Calculated properties

[r2SCAN on HSE06 geometries] Si, complex of a substitutional As dopant and a C interstitial defect (As_Si–Cᵢ), charge 0, spin 1/2, about Cs symmetry, nucleus: Si with 4 Si at 2.35 to 2.36 Å, 5.38 Å from the atom with the most spin, mean of 2 alike (remark: sensitive to the k-mesh): local spin population from Voronoi analysis = 0.011 electrons
[PBE0-D3(BJ)/SMD//B3LYP-D4] Si–Ge bond cleavage in SiH₂(GeH₃)-GeH₃ (SiGe cluster model) by HF with HCl in aqueous solution, 3 further explicit waters, etchant at 1 mol/L, its parts already together, direct path with no adduct (remark: this method missed its lab check; the change with temperature is unreliable; ωB97M-V's barriers for Ge and SiGe are far above those from measured etch rates): log10(k_Eyring/s⁻¹) per bond at 80 °C with 1 mol/L pre-associated etchant = -6.3